Simulation summary

- CpRu(CO)2Et* → CpRu(CO)2(CHCH3)* + H* on Ru(0001) with 3.1 C2H5 per nm² preadsorbed, A = 1.59 nm²: r²SCAN+rVV10//rev-vdW-DF2 (remark: the same calculation in rev-vdW-DF2 missed its lab check on clean surfaces' barriers; the barrier may be too high, as the path starts above the reactants' lowest state; any barrier to entering the layer is left out) transition-state energy referenced to the vapor-phase reactant -2.46 eV